Calculated properties

## strontium scandium iron germanide (SrScFe₄Ge₄) (C2/m, no. 12)
GGA-PBEsol results
mean Sc-site bond distance (CN = 16): 3.120 angstrom